Calculated properties

TM predicts that a (110) film of Mg4AgIn5 (about 9 Å thick, with Sn for the outermost In) has an average DOS within approximately ±0.2 eV of the Fermi level of 0.383 states/eV per atom.
N12 gives zirconium tantalum germanide (Zr2TaGe2) in P4/mbm an average DOS within approximately ±0.2 eV of the Fermi level of 0.449 states/eV per atom.
r2SCAN meta-GGA gives zirconium cobalt germanide (Zr2CoGe) in P2_1/m an average DOS within approximately ±0.2 eV of the Fermi level of 0.912 states/eV per atom.
r2SCAN meta-GGA predicts that the (11-20) surface of Ti3VC2P2 in P3m1 (6.2 Å film) has an average DOS within approximately ±0.2 eV of the Fermi level of 0.487 states/eV per atom.
HSE06 hybrid DFT gives the (110) surface of ordered Mg0.5Zn0.5La in Fm-3m (13.4 Å slab) an average DOS within approximately ±0.2 eV of the Fermi level of 0.748 states/eV per atom.
r2SCAN meta-GGA gives the (110) surface of intermetallic FeIr2Rh in Pmm2 (4.3 Å slab) (remark: not the ground state) an average DOS within approximately ±0.2 eV of the Fermi level of 1.143 states/eV per atom, a spin polarization P close to the Fermi level of 4.39 % and a highest spin moment of any atom of 3.241 μ_B.
r2SCAN meta-GGA predicts that intermetallic AgIn5 in Cmmm has an average DOS within approximately ±0.2 eV of the Fermi level of 0.401 states/eV per atom.
DFT (PBEsol) gives rubidium copper telluride (RbCuTe3) in C2/c (remark: doubtful) an average DOS within approximately ±0.2 eV of the Fermi level of 0.289 states/eV per atom.